Computed values

crystal & space group & functional & result \\
\hline
AlBa$_{3}$N$_{3}$ & P2$_{1}$/c & HSE & calculated band gap 2.1 eV \\
GaAlSb2 & I-42d & r²SCAN & density 4.85 g/cm³; energy above competing phases 3 meV/atom; cohesive energy 3.12 eV/atom \\